{"formula": "CsK₃Tl₄O₄", "sg": "#1", "xc": "PBEsol+D3(BJ)", "remark": "doubtful: it includes the strain energy of another functional's geometry", "energy of mixing from KTlO and CsTlO in the C2/m structure [meV/atom]": 15.10}